{"compound": "gas-phase protolysis Ni(EtCp)2 + N2H4 → Ni(NH2NH)(EtCp) + EtCpH", "system": "EtCpH: 1-ethylcyclopentadiene", "method": "PBE0-D3(BJ)//ωB97X-D3(BJ)", "remark": "the same calculation in ωB97M-V missed its lab check on activation energies", "H(TS) − H(separated reactants) at 298 K on the triplet (S = 1) surface [kJ mol⁻¹]": 109.9}
{"compound": "gas-phase silylation Ni(CH2CHCH2)Cp + SiHCl3 → Ni(SiCl3)Cp + CH3CHCH2", "method": "ωB97M-V//ωB97X-D3(BJ)", "remark": "not checked against measurements", "H(TS) − H(separated reactants) at 298 K on the triplet (S = 1) surface [kJ mol⁻¹]": 90.0}
{"compound": "gas-phase protolysis NiCp2 + CH3SH → Ni(CH3S)Cp + CpH", "method": "PW6B95-D3(BJ)//ωB97X-D3(BJ)", "remark": "the same calculation in ωB97M-V missed its lab check on activation energies", "H(TS) − H(separated reactants) at 298 K on the triplet (S = 1) surface [kJ mol⁻¹]": 72.3}
{"compound": "gas-phase abstraction SiH(N(CH3)2)3 + H → SiH(N(CH2)(CH3))(N(CH3)2)2 + H2", "method": "r²SCAN-D4//ωB97X-D3(BJ)", "remark": "the same calculation in ωB97M-V missed its lab check on activation energies", "ΔH‡(298 K) relative to separated reactants on the doublet surface [kJ mol⁻¹]": -21.0}
{"compound": "the gas-phase protolysis ReF6 + (CH3)2NNH2 → Re(CH3N(CH3)NH)F5 + HF", "method": "PW6B95-D3(BJ)//ωB97X-D3(BJ)", "remark": "the same calculation in ωB97M-V missed its lab check on activation energies; strong spin-orbit coupling is left out", "ΔH‡(298 K) relative to separated reactants on the doublet surface [kJ mol⁻¹]": -30.9}
{"compound": "gas-phase Cu(Me-amd) + Cl -> Cu(CH3NC(CH3)NCH2) + HCl", "system": "Me-amd: N,N'-dimethylacetamidinate", "method": "r²SCAN-D4//ωB97X-D3(BJ)", "remark": "the same calculation in ωB97M-V missed its lab check on activation energies; the saddle lies below the separated products", "ΔH‡(298 K) relative to separated reactants on the doublet surface [kJ mol⁻¹]": -179.2}
{"compound": "the gas-phase abstraction Ta((CH3)3CN)(N(CH3)2)3 + OH → Ta(CH3C(CH2)(CH3)N)(N(CH3)2)3 + H2O", "method": "r²SCAN-D4//ωB97X-D3(BJ)", "remark": "the same calculation in ωB97M-V missed its lab check on activation energies", "ΔH‡(298 K) relative to separated reactants on the doublet surface [kJ mol⁻¹]": -38.6}
{"compound": "protolytic elimination of HI from HfI4 + CH3SH to form Hf(CH3S)I3 in the gas phase", "method": "r²SCAN-D4//ωB97X-D3(BJ)", "remark": "the same calculation in ωB97M-V missed its lab check on activation energies", "Δ‡H at 298 K (singlet PES, referenced to separated reactants) [kJ mol⁻¹]": 57.8}
{"compound": "gas-phase abstraction ScCp2Cl + CH3 → ScCp2 + CH3Cl", "method": "r²SCAN-D4//ωB97X-D3(BJ)", "remark": "the same calculation in ωB97M-V missed its lab check on activation energies; the saddle lies below the separated products", "ΔH‡(298 K) relative to separated reactants on the doublet surface [kJ mol⁻¹]": 86.4}
{"compound": "gas-phase protolysis Ni(CH2CHCH2)Cp + HBr → NiCpBr + CH3CHCH2", "method": "ωB97M-V//ωB97X-D3(BJ)", "remark": "this method missed its lab check on activation energies", "Δ‡H at 298 K (singlet PES, referenced to separated reactants) [kJ mol⁻¹]": 63.3}
{"compound": "the gas-phase ligand exchange WH2Br3 + AlH3 → WH3Br2 + AlH2Br", "method": "ωB97M-V//ωB97X-D3(BJ)", "remark": "not checked against measurements; the saddle lies below the separated products; strong spin-orbit coupling is left out", "ΔH‡(298 K) relative to separated reactants on the doublet surface [kJ mol⁻¹]": -101.8}
{"compound": "protolytic elimination of HBr from SiBr3F + HF to form SiBr2F2 in the gas phase", "method": "PW6B95-D3(BJ)//ωB97X-D3(BJ)", "remark": "the same calculation in ωB97M-V missed its lab check on activation energies", "Δ‡H at 298 K (singlet PES, referenced to separated reactants) [kJ mol⁻¹]": 104.5}